Simulation summary

* bare TiN(100), F atom (bonded to Ti of the surface; one of 2 alike) of reacted octafluorocyclobutane (split into C4F6 (on Ti) and 2 × F (on Ti)), coverage 0.86 per nm²: r2SCAN+rVV10 (remark: other products may be lower) length of the F-Ti bond to the substrate 1.83 angstrom, height h above the top non-H atom of the adsorbate-free slab 1.9 angstrom